## orthorhombic Hf₂Zr₂CN₃ in Pmmm
GGA-PBEsol results
bulk elastic modulus: 268 GPa

## hexagonal IrPd in P6̄m2
PET-OMAD-S (machine-learned potential) results
bulk elastic modulus: 284 GPa